First-principles data

HSE06 hybrid DFT run on InFeB2O6 (R-3) (remark: not the ground state) finished: a-axis lattice constant = 4.728 Å, cell length c = 15.05 Å, mass density = 4.931 g/cm^3, mean nearest-neighbour distance = 1.519 Å
HSE12s run on Cl (P21/c) finished: calculated Eg = 3.93 eV
HISS run on BaSrCa2P2O (I4mm), uniaxially strained by -1% along [001] finished: V/N = 24.3 Å³ per atom
DFT-LDA run on PtTeSe (P3m1) (remark: doubtful: it relaxed to a cell whose proportions differ from the given one's by over 8%) finished: V/N = 21.4 Å³ per atom
PET-OMat-S (machine-learned potential) run on Pd2Au (I4/mmm) finished: V/N = 16.1 Å³ per atom
r2SCAN+SOC run on Pb3Si4Ge7 (R3m) finished: average DOS within approximately ±0.4 eV of the Fermi level = 0.137 states/eV per atom
DFT (PBEsol) run on Zn2ZrN2 (P-3m1), same cell size and shape as Mg2ZrN2 (remark: without LO-TO splitting) finished: highest optical phonon frequency at Γ = 485 cm⁻¹
rev-vdW-DF2 run on ScNiMg (P-62m) finished: V/N = 17.4 Å³ per atom
TASK run on B5P3Sb2 (R3m), (0001) biaxial strain, ε∥ = +3%, ε⊥ = 0 finished: calculated Eg^dir = 1.040 eV
PBEsol+U run on Cs2NaLiMn2Te4 (C222) (remark: not the ground state) finished: harmonic average of the effective mass of holes over crystal directions = 0.601 m_0, largest single-site spin moment (m_max) = 4.599 μB
rev-vdW-DF2 run on CaSn2Se3 (I4/mmm) finished: V/N = 27.9 Å³ per atom
HSE06 hybrid DFT run on Al7N2P4As (R3m) finished: V/N = 17.7 Å³ per atom